Simulation summary

r²SCAN predicts that rhombohedral IrSrZn2 (space group R3m, #160) (-1.5% biaxial strain in the (0001) plane) has a density of states within about 0.2 eV of the Fermi level of 0.443 states/eV per atom, a mean Fermi velocity of 4.350 10⁵ m/s, an energy relative to the unstrained cell of 7.170 meV/atom and a mean in-plane stress, positive in tension of -3.485 GPa.

r²SCAN predicts that Ba2Au2SnAs (space group P-6m2) has a density of states within about 0.2 eV of the Fermi level of 0.498 states/eV per atom, a Drude plasma energy (mean over directions) of 3.057 eV, a Drude plasma energy (in the basal plane) of 3.724 eV, a Drude plasma energy (along c) of 0.550 eV, a resistivity times mean free path, ρλ (mean over directions) of 31.79 10⁻¹⁶ Ω m² and a resistivity times mean free path, ρλ (in the basal plane) of 22.15 10⁻¹⁶ Ω m².